DFT results

Ru(0001) with one hcp-bound O atom per four top-layer Ru atoms (2×2 periodicity), N atom (bonded to 2 C and Mo; N-C 1.46 Å, N-Mo 1.96 Å) of intact adsorbed Mo(NMe2)4, areal coverage of 0.99 per square nanometer
functional: RPBE ΔSCF on r2SCAN+rVV10 geometries
remark: its lab check passed, but had no case like this; partly dissociated, with a bond stretched by over 18%
Fermi-referenced N 1s XPS binding energy calibrated to a single measured peak: 398.15 eV

a free-standing (001) film of 6 cation layers cut from non-polar orthorhombic (Pbcn) Hf0.5Zr0.5O2, indexed on a 5.0 × 5.7 × 5.2 Å cell, Hf and Zr in alternate planes, with 2 H2O taken up on each face per 28 Å² cell
functional: one-shot HSE06 on r2SCAN+rVV10 orbitals and geometries
remark: not checked against measurements
E − E$_{ref}$ (ref.: bulk monoclinic P21/c with isolated H$_{2}$O at 0 K): 42.6 meV per cation
energy of the parent bulk crystal relative to the bulk monoclinic (P21/c) phase: 82.6 meV per cation

an isolated pair of neutral B and Te atoms, lowest electronic state found, head-on collision, by centre-of-mass energy
functional: scalar-relativistic MP2
remark: not checked against measurements
r$_{min}$(E = 1000 eV): 0.4066 angstrom
r$_{min}$(E = 3000 eV): 0.2562 angstrom

monoclinic HfO2 in P21/c, Ag on Hf's site, charge -1, atom: O with 3 Hf at 2.04 to 2.16 Å, 3.0 Å from the defect
functional: r²SCAN
net Bader charge on O in the ground state: -1.31 e
Δq$_{Bader}$(O) relative to the pristine bulk: 0.04 e

SiO2 on Si(001) (model 4), O atom (bonded to 2 Si at 1.61 to 1.63 Å with an angle of 139°; 6.5 Å into the amorphous SiO2 from the interface) in a stack
functional: HSE
remark: one small model of the interface
IAO atomic charge of oxygen in the electronic ground state: -0.93 e

the reaction IrCl3* + H* → IrCl2* + HCl* on Ir(111)
functional: harmonic transition-state theory on optB88-vdW//rev-vdW-DF2
remark: the same calculation in rev-vdW-DF2 missed its lab check on barriers; only an estimate, as no saddle converged
log10 of the forward rate constant in site⁻¹ s⁻¹ at 200 °C and unit coverages: 3.6
log10 of the forward rate constant in site⁻¹ s⁻¹ at 300 °C and unit coverages: 5.4
log10 of the forward rate constant in site⁻¹ s⁻¹ at 400 °C and unit coverages: 6.7

a-InGaZnO$_{4}$ (low density, 5.53 g/cc), O atom (bonded to 2 In and 1 Ga; to 2 In and 2 Ga without the defect; 3.04 Å from the defect) at interstitial H (charge -1; as H on metal; nearest metals In at 1.9 Å, In at 2.3 Å, Ga at 3.2 Å, In at 3.2 Å and In at 3.3 Å)
functional: r²SCAN
remark: not checked against measurements; a learned potential made the glass; usually not the lowest form at this charge; without the cell's charged background, about 0.2 eV higher per unit of positive charge; with the core hole its sign may differ
ΔE$_{B}$(O 1s, initial state) with respect to the pristine-film O average: 0.19 eV
initial-state chemical shift of the O 1s XPS binding energy from the same atom's defect-free value: -0.30 eV

α-quartz SiO$_{2}$ in P3$_{2}$21, point defect Si$_{\mathrm{i}}$, total magnetization (μB): 0 for q = +4, 1 for q = +3, metastable minimum for q = +4
functional: HISS
remark: one charge is never the lowest (negative U); an unsure charge correction; such values missed their lab check
ΔE$_{rel}$ at q = +4, initial geometry q = +3: 3.38 eV
ΔE$_{rel}$ at q = +3, initial geometry q = +4: 3.00 eV

gas-phase oxidative addition RhCp + HCl → RhHCpCl
functional: r2SCAN-D4 on a saddle from the learned potential OrbMol-v2
remark: not checked against measurements; DFT didn't confirm this saddle
transition-state electronic energy relative to the separated reactants (triplet path, step 2 of 2): -99.1 kJ/mol

beta-Ga$_{2}$O$_{3}$ in C2/m, point defect Fe$_{\mathrm{Ga}}$, charge 0, spin 5/2, on the Ga site with 6 O at a mean 2.00 Å, about Cs symmetry, nucleus: Ga with 6 O at 1.94 to 2.07 Å, 3.05 Å from the atom with the most spin, mean of 2 alike
functional: HSE
⁶⁹Ga quadrupolar coupling constant C$_{Q}$: 9.36 MHz
EFG asymmetry parameter η: 0.12
net unpaired spin inside the atomic Voronoi polyhedron: 0.003 electrons
PAW-sphere s spin population of the atom: 0.001 electrons
p-projected spin magnetization within the atom's PAW sphere: 0.001 electrons
d-orbital spin population in the atom's PAW sphere: 0.001 electrons

gas-phase dissociation BMe2(NSi2H6)⁺ → BMe2 + NSi2H6⁺ (rearranged)
functional: ωB97M-V//ωB97X-D3(BJ)
remark: not checked against measurements
energy of dissociation at 0 K: 2.62 eV

H-passivated Si(100)-2×1 surface made up of H–Si–Si–H dimers, band of the skeletal bend at CH bonded to two C and Hf (mixed with the skeletal bend at Hf bonded to five C, two N and Si; bend of CH bonded to two C and Hf; 2 modes per cell) at the reacting site after the step Si-H* + HfCp(NMe2)3 → Si-Hf(C5H5)(NMe2)2* + HNMe2, cell area 1.2 nm²
functional: GGA-PBEsol
remark: not checked against measurements; the product may have lower forms; rough, from few k-points
I$_{IR}$ per cell (in-plane, x + y): 7.4 km/mol

loss of one H atom from adsorbed SiH$_{4}$ to the Mo(110) surface, leaving SiH$_{3}$* and H*, at an oxygen precoverage of 8.0 atoms per nm², surface cell area 1.12 nm²
functional: harmonic transition-state theory on rev-vdW-DF2
remark: this method missed its lab check on clean surfaces' barriers; the layer rearranges into a higher form than its reference, and a lower one may exist; an adsorbed state may be short-lived; it may split as it lands
log10 of the forward rate constant in s⁻¹ at 200 °C: 10.8
log10 of the forward rate constant in s⁻¹ at 300 °C: 11.2
log10 of the forward rate constant in s⁻¹ at 400 °C: 11.5

Σ25 (430)[001] symmetric tilt grain boundary in CsCl-type RhAl
functional: PBEsol + Landauer transport
remark: the same calculation in r2SCAN missed its lab check on pure metals' clean boundaries
specific resistance (resistance × area): 1.96 fΩ m²
mean reflection coefficient for electrons: 45.7 %
area-normalised Landauer conductance, G/A: 0.2332 ×10¹⁵ S/m²

Cl solute at the fcc Rh Σ3 (112)[1$\bar{1}$0] STGB, dopant on Rh site, 1.41 dopant atoms/nm²
functional: LAK + Landauer transport
remark: the same calculation in r2SCAN missed its lab check on pure metals' clean boundaries; may not be converged
additional specific resistance due to the solute: 0.063 fΩ m²
specific resistance (resistance × area): 0.411 fΩ m²
mean reflection coefficient for electrons: 48.9 %
area-normalised Landauer conductance, G/A: 1.192 ×10¹⁵ S/m²

HSS + H⁻ channel of DEA to gaseous H$_{2}$S$_{2}$, parent molecule: disulfane
functional: ωB97M-V//ωB97X-D3(BJ)
remark: not checked against measurements
thermochemical threshold at 0 K: 2.35 eV